First-principles data

Task: estimate the PBE+U result for Gd10RuAl3 (space group P63/mmc).
Answer: net magnetization 5.34 μB/atom

Task: estimate the GGA-PBEsol result for HfVTi2O8 (space group Cmmm) (+0.8% uniaxial strain along [100]).
Answer: net magnetization 0.08 μB/atom

Q: What does LDA give for FePt2Ni5 (space group P4/mmm) (+0.75% biaxial strain in the (001) plane)?
A: The net magnetization is 0.79 μB/atom.

Q: What does GGA-PBE give for VNb2TaS8 (space group Cmmm)?
A: The net magnetization is 0.15 μB/atom.

Task: estimate the PBE+D3(BJ) result for MnC2O6 (space group P21/c) (+2.4% biaxial strain in the (001) plane, other dimensions held).
Answer: net magnetization 0.33 μB/atom

Task: estimate the GGA-PBEsol result for Fe2Ni3Ag3 (space group P4mm).
Answer: net magnetization 1.04 μB/atom

Q: What does GGA-PBEsol give for Cs2CoSiO4 (space group Cmc21) (spins alternating (001) planes)?
A: The net magnetization is 0.00 μB/atom.

Task: estimate the GGA-PBEsol result for L12 PdFe3 (space group Pm-3m).
Answer: net magnetization 2.09 μB/atom

Q: What does GGA-PBEsol give for Ni (space group Fm-3m)?
A: The net magnetization is 0.66 μB/atom.
In the lab, Ni (Fm-3m) shows a saturation moment per atom of 0.605 μB.

Task: estimate the GGA-PBE result for LaGdO2S (space group P3m1) (+1.5% uniaxial strain along [11-20]).
Answer: net magnetization 1.40 μB/atom

Task: estimate the PBE+U result for Rb3Cr2F9 (space group P63/mmc).
Answer: net magnetization 0.00 μB/atom

Task: estimate the GGA-PBEsol result for Co3Pd2Ni3 (space group Pm).
Answer: net magnetization 1.03 μB/atom

Q: What does optB88-vdW give for K2CoI4 (space group P21/m) (+0.8% biaxial strain in the (001) plane)?
A: The net magnetization is 0.43 μB/atom.

Task: estimate the GGA-PBE result for TiRe12Mn4Ru12 (space group I-43m).
Answer: net magnetization 0.00 μB/atom

Task: estimate the PBE+U result for BaV2Nb2O9 (space group Cmc21).
Answer: net magnetization 0.29 μB/atom

Q: What does PBE+U give for Li2CoC2O6 (space group Fdd2)?
A: The net magnetization is 0.00 μB/atom.

Task: estimate the LDA result for NiCrO4 (space group Cmcm) (+1.6% biaxial strain in the (001) plane).
Answer: net magnetization 0.26 μB/atom

Q: What does PBE+U give for KFeTiF6 (space group Imma)?
A: The net magnetization is 0.56 μB/atom.

Task: estimate the GGA-PBEsol result for Fe7Co (space group Cmmm).
Answer: net magnetization 2.22 μB/atom

Task: estimate the GGA-PBEsol result for Co3Au3Sn2 (space group R3m) (at 6 GPa).
Answer: net magnetization 0.47 μB/atom

Q: What does PW91 give for SrLaCoO4 (space group Cmcm)?
A: The net magnetization is 0.24 μB/atom.

Task: estimate the r²SCAN result for Na2Ca2V3O10 (space group I4/mmm).
Answer: net magnetization 0.03 μB/atom

Task: estimate the LDA result for Fe6PtAu (space group P4/mmm).
Answer: net magnetization 1.92 μB/atom

Q: What does PBE+D3(BJ) give for WTi2ReS8 (space group P3m1)?
A: The net magnetization is 0.04 μB/atom.